First-principles data

Crystal & Symmetry & Method & Remark & ΔH$_{mix}$ relative to SrS$_{3}$ (Aea2) and SrO$_{3}$ (Aea2) [meV per atom] \\
\hline
Sr2SO5 & C2 & DFT (PBEsol) & doubtful: the cell and its end members may not have kept one structure & -283.0 \\
SrS2O & Aea2 & LAK & doubtful: the cell and its end members may not have kept one structure & 95.47 \\